{"formula": "bare (100) face of TiN", "case": "O atom (bonded to C, and to Ti of the surface; O-C 1.17 Å, O-surface Ti 2.50 Å) of intact adsorbed tricarbonyl(2,3-dimethylbutadiene)ruthenium, at a coverage of 0.86/nm²", "xc": "r2SCAN ΔSCF on r2SCAN+rVV10 geometries", "remark": "not checked against measurements", "core-level O 1s binding-energy shift (relative to O bonded to C in gaseous Ru(dmbd)(CO)3, after adding the adsorbate-free surface's work function) [eV]": -3.01, "initial-state part of the O 1s shift (relative to O bonded to C in gaseous Ru(dmbd)(CO)3, after adding the adsorbate-free surface's work function) [eV]": -0.71, "final-state (screening) part of the O 1s shift (relative to O bonded to C in gaseous Ru(dmbd)(CO)3, after adding the adsorbate-free surface's work function) [eV]": -2.30}